{"compound": "Ni2BC", "space_group": "C2/m", "system": "2 + 2 superlattice", "method": "PET-OMat-S (machine-learned potential)", "formation energy [eV/atom]": 0.17}
{"compound": "PbTiS3", "space_group": "Pm-3m", "method": "TM", "density of states within about 0.4 eV of the Fermi level [states/eV per atom]": 0.275}